Computed values

[r²SCAN on r²SCAN+rVV10 geometries] (101)-oriented α-cristobalite SiO2 with a single-silanol surface concentration of 4.9 × 10¹⁴ cm⁻², surface O atom (bonded to Si, and to Zr of the adsorbate; 0.1 Å below the adsorbate-free surface's top heavy atom) beside reacted Zr(NEtMe)4 (turned into C12H34N4Zr (with H2 from the slab, on O)), coverage 0.61 per nm² (remark: other products may be lower): ground-state QTAIM charge of O = -1.49 e, Bader charge on O in the core-hole state, including the charge of the hole = -0.85 e